Computed values

## ordered Cs$_{0.4}$Na$_{0.2}$Li$_{0.4}$Br in P1
GW (G0W0@r2SCAN) results
calculated minimum direct band gap: 6.783 eV

## NbVRu$_{3}$Sn$_{2}$ in R3m
r2SCAN results
remark: doubtful: the gap is so narrow that the bands may be crossed or inverted
calculated minimum direct band gap: 0.780 eV

## YSc$_{3}$InN$_{5}$ in Imm2
LDA results
calculated minimum direct band gap: 0.620 eV

## GaBiS in C2/m, (100) plane strained biaxially by +0.5%
rev-vdW-DF2 results
remark: doubtful: the gap is so narrow that the bands may be crossed or inverted
calculated minimum direct band gap: 0.072 eV

## ordered InBr$_{0.8}$I$_{0.2}$ in C2/m
PBEsol results
calculated minimum direct band gap: 0.784 eV

## Bi$_{2}$CN$_{2}$O$_{2}$ in P$\bar{3}$m1, (10$\bar{1}$0) plane strained biaxially by +2.4%
HSE06 results
calculated minimum direct band gap: 3.183 eV
E$_{strain}$: 8.184 meV/atom
average in-plane stress (tensile positive): 3.633 GPa

## C$_{9}$H$_{5}$N in P$\bar{1}$, at p = 1 GPa
RS-DDH results
calculated minimum direct band gap: 5.030 eV

## C$_{9}$H$_{9}$NO$_{2}$ in P$\bar{1}$
DD-RSH-CAM results
calculated minimum direct band gap: 5.677 eV

## Sr3Sc2O6 in I4/mmm, +4.5% shear strain between [100] and [001]
PBEsol results
calculated minimum direct band gap: 2.612 eV

## 3C-SiC in F$\bar{4}$3m, (111) plane strained biaxially by -1%
GW (G0W0@PBE) results
calculated minimum direct band gap: 5.570 eV
experimental value: unstrained SiC (3C, F-43m): smallest direct gap = 6.0 eV (298 K)

## Na2ZnBr4 in Cmmm, +1% biaxial strain in the (001) plane
r2SCAN results
calculated minimum direct band gap: 3.834 eV

## Li$_{2}$ThN$_{2}$ in P$\bar{3}$m1
HSE06 results
calculated minimum direct band gap: 3.445 eV
Hill-averaged shear modulus G$_{H}$: 68.24 GPa
VRH Young's modulus: 173.1 GPa
elastic stiffness c11: 255.0 GPa
elastic stiffness c12: 82.25 GPa
elastic stiffness c13: 64.94 GPa

## monoclinic BaBiO$_{3}$ in C2/m
HISS results
calculated minimum direct band gap: 2.658 eV

## HgZn5S5Se in P3m1, -1.6% uniaxial strain along [0001]
HSE06 results
calculated minimum direct band gap: 2.148 eV
median of the optical transition energies: 7.272 eV
E$_{strain}$: 1.969 meV/atom
uniaxial stress σ (positive in tension): -1.794 GPa

## BiI$_{2}$ in C2/m
mTASK results
calculated minimum direct band gap: 1.611 eV

## ordered Cd$_{0.75}$Zn$_{0.25}$S in R$\bar{3}$m, at p = 8 GPa
HSE06 results
calculated minimum direct band gap: 1.143 eV
median of the optical transition energies: 5.947 eV

## B$_{4}$P$_{3}$As in P3m1, [11$\bar{2}$0]–[1$\bar{1}$00] shear strain: +1.2%
PBEsol+D3(BJ) results
calculated minimum direct band gap: 2.435 eV

## GaB$_{2}$Sb$_{3}$ in Imm2
HSE06 results
calculated minimum direct band gap: 1.009 eV

## La$_{2}$YBiO$_{4}$Te$_{2}$ in Amm2, [010] axis strained uniaxially by -1%
HSE06 results
calculated minimum direct band gap: 2.033 eV

## MgZn5S4Se2 in P3m1
r2SCAN+D4 results
calculated minimum direct band gap: 2.127 eV

## Sr4BaS5 in I4/mmm
DD-PBE0 results
calculated minimum direct band gap: 3.764 eV

## C$_{16}$H$_{22}$Br$_{6}$F$_{2}$As$_{2}$Sn in P$\bar{1}$
HSE06+D3(BJ) results
calculated minimum direct band gap: 3.060 eV
hole effective mass m$_{h}$* harmonically averaged over directions: 4.433 m_e
Hill-averaged shear modulus G$_{H}$: 3.05 GPa
VRH Young's modulus: 8.18 GPa
Poisson's ratio (Voigt–Reuss–Hill average): 0.341

## face-centered cubic Ar, at p = 2 GPa
B1WC results
calculated minimum direct band gap: 10.49 eV
experimental value: Ar (fcc, Fm-3m) at ambient pressure: band gap = 14.2 eV

## orthorhombic CaZrO3 in Pnma, -1.6% uniaxial strain along [010]
CAM-B3LYP results
calculated minimum direct band gap: 8.833 eV
median of the optical transition energies: 13.74 eV